DFT results

r²SCAN, from the Fermi surface run on Ba4SrRh2Pd2Ge4H5F [Imm2, no. 44] finished: average Drude plasma frequency = 2.51 eV